compound; space group; case; functional; remark; result; observed
MgGe2ZnO4; P3m1; -; DFT-PBE; -; mh* (harmonic average over directions) 1.253 m_0; -
Mg2Sb; Fm-3m; -; DFT-PBEsol; -; "average DOS within approximately ±0.2 eV of the Fermi level 0.664 states/eV per atom; Fermi-surface average of vF 7.729 10⁵ m/s; direction-averaged Drude plasma frequency 6.435 eV; ⟨ρλ⟩ (orientational average) 9.396 10⁻¹⁶ Ω m²"; -
Pb2HfNbO6; P4/mmm; +0.5% uniaxial strain along [001]; DFT-PBE; -; N(EF) 0.396 states/eV per atom; -
α-PbO2-type GeO2; -; -; RPBE; doubtful: it includes the strain energy of another functional's geometry; formation energy -1.35 eV atom⁻¹; GeO2 (phase not stated): formation enthalpy -580 kJ/mol (298 K)